Calculated properties

Calculations on a two-dimensional structure of STaTe with PW91 yield a theoretical band gap E_g of 0.00 eV.
Calculations on orthorhombic GeHfO8SiSn (space group Cmmm) (2/2 superlattice) with PBE0 yield a theoretical band gap E_g of 4.59 eV.
Calculations on Nb4CN2 (space group I-4m2) with rSCAN yield a theoretical band gap E_g of 0.00 eV.
With HSE06, we obtain for a sheet of BiSbSeTe2 (two layers, turned 180°, Te over Sb) a theoretical band gap E_g of 0.74 eV.
With HSE03, we obtain for a two-dimensional structure of cadmium(II) chloride (CdCl2) (untwisted bilayer, Cl over a subsurface Cl site of the other layer) a theoretical band gap E_g of 4.92 eV.
Calculations on trigonal ordered Al0.5Ga0.5BP2 (space group P3m1) (2/2 superlattice) with WC yield a theoretical band gap E_g of 0.18 eV.
With PBEsol, we obtain for tetragonal MoTa (space group P4/mmm) (3/3 superlattice) a theoretical band gap E_g of 0.00 eV.
With HSE06, we obtain for a sheet of ZrS2 (two layers, parallel, S over a deeper S) a theoretical band gap E_g of 1.80 eV.